rutile tin dioxide, C<sub>O</sub>, charge -1, spin 1/2, about C2v symmetry, nucleus: C with 3 Sn at 2.06 to 2.08 Å, part of the defect and with the most spin by PBEsol on HSE06 geometries -> ¹³C Fermi contact term a 75.4 MHz, b(¹³C) (where A∥ = a + 2b) 68.1 MHz, Voronoi atomic spin population ρ 0.844 electrons
bond scission of adsorbed CH<sub>3</sub>CH<sub>2</sub>CH<sub>2</sub> that gives CH<sub>3</sub>CHCH<sub>2</sub>* and H* on iridium (211) by RPBE//rev-vdW-DF2 -> energy barrier for the surface reaction from the adsorbed initial state 0.32 eV
TiN(111) + 1 ML O (next-layer N sites) + 1/3 ML H (on O), reaction O-H* + RuCpEt(CO)2 → O-RuEt(CO)2* + CpH (RuCpEt(CO)2 = dicarbonyl(cyclopentadienyl)(ethyl)ruthenium), 0.93 nm² cell, gas at 10 Pa by transition-state theory on rev-vdW-DF2//r2SCAN+rVV10 (remark: this method missed its lab check on sticking probabilities; from a constrained structure, not a true saddle; with estimated vibrations) -> Arrhenius activation energy at 250 °C, relative to the adsorbed state 1.62 eV, base-10 logarithm of the unimolecular rate constant from the adsorbed state in s⁻¹ at 250 °C -4.0, log10 of the reactive uptake coefficient at 250 °C -15.6
a-InGaZnO (In:Ga:Zn = 5:1:3), O atom (bonded to 1 In, 1 Ga and 2 Zn; to 1 Ga and 2 Zn without the defect; 2.46 Å from the defect) at interstitial H (charge -1; as a hydroxyl; nearest metals Zn at 2.4 Å, Zn at 2.4 Å, In at 2.7 Å, In at 2.7 Å and Ga at 2.7 Å) by DFT-r2SCAN (remark: not checked against measurements; a learned potential made the glass; it may ionize in a larger cell; metals trap two of the electrons, and in HSE06 such forms are almost never as stable as charge +1; without the cell's charged background, about 0.2 eV higher per unit of positive charge; with the core hole its sign may differ) -> initial-state O 1s core-level binding energy shift relative to the O average in the defect-free film 0.62 eV, initial-state chemical shift of the O 1s XPS binding energy from the same atom's defect-free value 0.19 eV
Ni2SbTe2 (space group P63/mmc), r2SCAN structure by r2SCAN+SOC (remark: without dispersion, so weakly bound layers or chains may lie too far apart) -> ballistic-limit conductance per cross-sectional area, current crossing the (0001) plane 0.160 ×10¹⁵ S/m², ballistic-limit conductance per cross-sectional area, current crossing the (10-10) plane 0.388 ×10¹⁵ S/m², ballistic-limit conductance per cross-sectional area, current crossing the (11-20) plane 0.389 ×10¹⁵ S/m², ballistic-limit conductance per cross-sectional area, current crossing the (10-11) plane 0.383 ×10¹⁵ S/m²
orthorhombic TiSi (titanium monosilicide) (space group Pnma), (210) surface plane, outer planes as cut: Ti2/Si2/Si2/Ti2 at depths of 0.0/0.1/1.8/1.9 Å, axes: 6.5 × 3.6 × 5.0 Å by RPBE//rev-vdW-DF2 (remark: not checked against measurements) -> work function φ 3.73 eV
TaF<sub>5</sub>/fluorinated α-Al<sub>2</sub>O<sub>3</sub>(0001) (15.3 bridging F nm⁻²), coverage 0.73 per nm², intact by r2SCAN+rVV10 (remark: not checked against measurements; counts from the monomer, though the vapour can be largely dimers) -> adsorption energy (negative if bound) -0.37 eV
the aqueous cleavage of the Ga-As bond of Ga(OH)2(H2O)-AsH2 (a cluster model of GaAs) by H3PO4, 4 further explicit waters, etchant at 1 mol/L, a path on which the metal first binds the new group by r2SCAN-D4/SMD//B3LYP-D4 (remark: this method missed its lab check; the change with temperature is unreliable; the metal has fewer neighbors than in many solids, so may react far more easily than its film; the metal may hold too few waters; ωB97M-V's barriers on metals are below measured ones) -> log10(k<sub>Eyring</sub>/s⁻¹) per bond at 80 °C with 1 mol/L etchant 2.8, log10(k<sub>Eyring</sub>/s⁻¹) per bond at 160 °C with 1 mol/L etchant 4.6
tetragonal Ag<sub>2</sub>BaGe<sub>2</sub> (space group I4/mmm), r2SCAN structure by HSE06 + Boltzmann transport with a constant mean free path (remark: not checked against measurements) -> orbital MR (B ⊥ I, Bλ = 100 T nm, three-axis average) 0.65 %, orbital MR (B ⊥ I, Bλ = 1000 T nm, three-axis average) 25 %, longitudinal Lorentz-force magnetoresistance Δρ/ρ<sub>0</sub> (three-axis mean, B × mean free path = 100 T nm) 0.28 %, longitudinal Lorentz-force magnetoresistance Δρ/ρ<sub>0</sub> (three-axis mean, B × mean free path = 1000 T nm) 10 %
Ge:ZrO<sub>2</sub> (tetragonal P42/nmc, 12.5 cat.% Ge, clustered on adjacent cation sites), stress-free, Zr28Ge4O64 cell by DFT-PBEsol (remark: the same calculation in r2SCAN+rVV10 missed its lab check) -> energy relative to the polar o-phase (Pca2_1) -2.3 meV per formula unit
perovskite SrTiO<sub>3</sub> with 1 Ti replaced by In and 1 O by F in a supercell of 4 formula units, lowest arrangement found, stress-free, space group P1, pseudocubic axes a ≤ b ≤ c by PBEsol on r2SCAN+rVV10 geometries (remark: not checked against measurements) -> mean F Born charge Z* parallel to a -1.21 e, mean Born charge of fluorine in the b direction -2.17 e, mean F Born charge Z* parallel to the c axis -1.46 e
clean Cu(111), reaction Hf(OtBu)4 → Hf(OtBu)3* + OtBu* (Hf(OtBu)4 = tetrakis(tert-butoxo)hafnium) at a full inhibitor layer of butylphosphonic acid (bound by BuPO3H2 → PC4H10O3* + ½ H2; 5.4 per nm²), 1.48 nm² cell, gas at 10 Pa by transition-state theory on rev-vdW-DF2//r2SCAN+rVV10 (remark: not checked against measurements; a structure isn't fully relaxed; a surface atom is drawn up, over an unknown barrier; from a constrained structure, not a true saddle; its electronic state is in doubt; the final products' energy is unknown; with estimated vibrations) -> log10 of the net turnover frequency in s⁻¹ at 150 °C, neglecting competing reactions -47.3, log10 of the net turnover frequency in s⁻¹ at 250 °C, neglecting competing reactions -39.1, log10 of the net turnover frequency in s⁻¹ at 350 °C, neglecting competing reactions -33.5
beta-ZrF<sub>4</sub> (100), reaction Zr* + 4 F* + 4 Hacac(g) → Zr vacancy + Zr(acac)4(g) + 4 HF(g) at a top Zr atom (originally bonded to 6 F), 1.54 nm² cell by rev-vdW-DF2//r2SCAN+rVV10 (remark: r2SCAN+rVV10 missed its lab check on which materials etch) -> overall reaction energy, normalised to the number of atoms removed 3.00 eV
a-SiO<sub>2</sub> with an OH site density of 4.1 sites/nm², reaction O-H* + Ru(EtCp)2 → O-Ru(EtCp)* + EtCpH (Ru(EtCp)2 = bis(ethylcyclopentadienyl)ruthenium) at a full inhibitor layer of butyl(dimethylamino)dimethylsilane (bound by SiMe2(nBu)(NMe2) + H* → SiC6H15* + C2H7N; 2.1 per nm²), 1.45 nm² cell, gas at 10 Pa by transition-state theory on ωB97M-V//r2SCAN+rVV10 (remark: not checked against measurements; an unconfirmed saddle; one patch of a glass that a learned potential made; the separated products may be too high; the slab has a lower form; with estimated vibrations) -> log10 of the net turnover frequency in s⁻¹ at 150 °C, neglecting competing reactions -27.5, log10 of the net turnover frequency in s⁻¹ at 250 °C, neglecting competing reactions -22.9, log10 of the net turnover frequency in s⁻¹ at 350 °C, neglecting competing reactions -19.7
polar orthorhombic (Pca21) ZrO2 with Ca on 3.12% of the cation sites and compensating vacancies on 1.56% of the O sites, (001) film at -3% biaxial strain, one quasi-random Zr31CaO63 cell, uniform polarization reversal with oxygen crossing the cation planes, through Pbcm by DFT-r2SCAN (remark: not checked against measurements) -> ferroelectric switching barrier 110.0 meV per formula unit, ΔE between final and initial polarization states, E<sub>final</sub> − E<sub>initial</sub>, with dopants kept on their original sites -0.1 meV per formula unit, half of the polarisation reversal 2P_s along the c-axis 63.7 μC/cm²
SiF<sub>4</sub> on Ni-terminated δ-Ni<sub>2</sub>Si(100), axes b < a < c by optB88-vdW//rev-vdW-DF2 (remark: the same calculation in rev-vdW-DF2 missed its lab check on binding energies) -> ΔG<sub>ads</sub> (harmonic approximation, 200 °C, 10 Pa) 0.74 eV, ΔG<sub>ads</sub> (harmonic approximation, 300 °C, 10 Pa) 0.95 eV, ΔG<sub>ads</sub> (harmonic approximation, 400 °C, 10 Pa) 1.15 eV